Within PET-OMat-S+D3(BJ) (machine-learned potential), ordered Ge0.5Si0.5C in P3m1, trigonal (+2% biaxial strain in the (0001) plane, other dimensions held) is found to have an energy difference ΔE with respect to the unstrained lattice of 14.05 meV per atom and a half-trace of the in-plane stress tensor (compression negative) of 9.638 GPa.
HgSiNP in P3m1, trigonal (+1.5% uniaxial strain along [11-20]) was studied in DFT-PBE (remark: without LO-TO splitting), where its highest phonon wavenumber at q = 0 (without LO–TO splitting) equals 911 cm-1.